Simulation summary

| Formula | Space group | Case | Method | Remark | Result |
|---|---|---|---|---|---|
| titanium vanadium nitride (Ti3V2N4) | C2/m | pressure: 4 GPa | GGA-PBEsol | - | N(E) within ~0.2 eV of EF 0.301 states/eV per atom; Voigt–Reuss–Hill shear modulus 170.4 GPa; VRH Young's modulus 423.5 GPa; Poisson's ratio (Hill) 0.243; polycrystalline longitudinal sound velocity 9.330 km s⁻¹; polycrystalline shear wave velocity 5.437 km s⁻¹ |
| NiCuAsO | P4/nmm | - | GGA-PBEsol | doubtful | N(E) within ~0.2 eV of EF 0.641 states/eV per atom |
| intermetallic Ni2AuSn4 | R-3m | - | WC | - | N(E) within ~0.2 eV of EF 0.381 states/eV per atom |
| intermetallic IrIn4 | Im-3m | constrained to the FeIn4 lattice | HSEsol | - | N(E) within ~0.2 eV of EF 0.559 states/eV per atom |